Calculated properties

Task: estimate the r²SCAN result for the (1 1 0) surface plane of Ti-Nb-Ru compound TiNbRu₂ (P4/mmm) (slab thickness = 4.3 Å).
Answer: workfunction 4.3 eV

Q: What does r²SCAN give for the (1 1 0) surface plane of Pt-In compound PtIn₅ (I4/mcm) (slab thickness = 10.5 Å)?
A: The workfunction is 4.1 eV.

Task: estimate the GGA-PBEsol result for a (100) slab of GeSbTa (ca. 7 Å thick, in the ordered crystal's own setting, outermost Ta sites occupied by V).
Answer: workfunction 4.5 eV

Q: What does GGA-PBEsol give for a (010) slab of titanium vanadium carbide Ti₃V₂C₅ (~8 Å thick)?
A: The workfunction is 4.3 eV.